Computed values

La3Ti2Ge4N11 [P4bm] was studied in r2SCAN, on the structure from HSE06, of the electrons alone, at long wavelengths, where its r2SCAN refractive index equals 2.452 and its birefringence calculated with r²SCAN equals 0.093.